AgBa4LiC2O10 (I-42m, tetragonal) was studied in r2SCAN+D3(BJ) (remark: doubtful), where its hole mass (harmonic mean over directions) equals 1.985 m_e.

Au2Al2SeS3 (P1) was studied in PBEsol+D3, where its hole mass (harmonic mean over directions) equals 0.482 m_e.

Within AM05, BaSrBi2S5 (Cm) is found to have a hole mass (harmonic mean over directions) of 0.322 m_e and an energy of mixing from Ba2Bi2S5 and Sr2Bi2S5 in the C2/m structure of 2.884 meV/atom.

Within TASK, ZnBe4Se5 (R3m, rhombohedral) is found to have a hole mass (harmonic mean over directions) of 0.505 m_e.

PbHf2Ca3O9 (P-3m1, trigonal) was studied in TM, where its hole mass (harmonic mean over directions) equals 1.372 m_e.

Within GGA-PBEsol, Y2CdO4 (Cmcm, orthorhombic) (remark: doubtful) is found to have a hole mass (harmonic mean over directions) of 1.487 m_e.

Within GGA-PBEsol, SrPb2Te3 (P-3m1) is found to have a hole mass (harmonic mean over directions) of 0.231 m_e, a shear modulus (Hill average) of 23.49 GPa, a Young's modulus (Hill average) of 59.27 GPa, an elastic constant C11 of 70.83 GPa and an elastic constant C12 of 19.61 GPa.

Within GGA-PBEsol, K5Li3O4 (P-43m) (remark: doubtful) is found to have a hole mass (harmonic mean over directions) of 6.732 m_e.